Simulation summary

crystal; symmetry; case; functional; result; lab value
Sr2P; R-3m; -; HSE06+D3(BJ); density of states within about 0.4 eV of the Fermi level 0.415 states/eV per atom; -
WVSe3Te; P3m1; on the lattice of WMoSe3Te; r2SCAN+D3(BJ); "density of states within about 0.4 eV of the Fermi level 0.226 states/eV per atom; spin polarisation near the Fermi level -19.95 %; largest spin moment on one atom 1.131 μB"; -
Sc2ZrIn; P4/mmm; -; DFT (LDA); density of states within about 0.4 eV of the Fermi level 0.955 states/eV per atom; -
HgO2; Pa-3; -; DFT (r2SCAN); density of states within about 0.4 eV of the Fermi level 0.231 states/eV per atom; -
Ta3AgAu; I4mm; -; DFT (r2SCAN); "density of states within about 0.4 eV of the Fermi level 0.563 states/eV per atom; highest zone-centre vibration of the computed cell 183.2 cm⁻¹; energy of mixing from Ta3Au2 and Ta3Ag2 in the I4/mmm structure -6.074 meV/atom"; -
Ga6N2Sb3As; P1; -; DFT (r2SCAN); "density of states within about 0.4 eV of the Fermi level 0.097 states/eV per atom; highest zone-centre vibration of the computed cell 592.2 cm⁻¹; energy of mixing from Ga3NAs2 and Ga3NSb2 in the Imm2 structure 16.76 meV/atom"; -
hcp Au; P63/mmc; -; DFT (r2SCAN); "density of states within about 0.4 eV of the Fermi level 0.278 states/eV per atom; Drude plasma energy (mean over directions) 9.089 eV; Drude plasma energy (in the basal plane) 9.136 eV; Drude plasma energy (along c) 8.995 eV; resistivity times mean free path, ρλ (mean over directions) 8.460 10⁻¹⁶ Ω m²; resistivity times mean free path, ρλ (in the basal plane) 8.241 10⁻¹⁶ Ω m²"; Au (Fm-3m): plasma energy 9.1 eV (Drude plasma energy), plasma energy 8.7 eV, plasma energy 8.6 eV (Drude model)
Ru3IrGa4; Im-3m; -; HLE17; density of states within about 0.4 eV of the Fermi level 0.658 states/eV per atom; -